Calculated properties

orthorhombic La₂Cu₃Ag intermetallic in Fmmm, orthorhombic was studied in r2SCAN, where its CIELAB lightness L* equals 80, its a* value equals 13, its b* equals 13 and its C* (CIELAB color) equals 18.

Within r2SCAN+rVV10, NaLiCaCl4 in Imma is found to have an avg. Bader charge (Na) of 0.88 e, an avg. Bader charge (Li) of 0.91 e, an avg. Bader charge (Ca) of 1.59 e and an avg. Bader charge (Cl) of -0.84 e.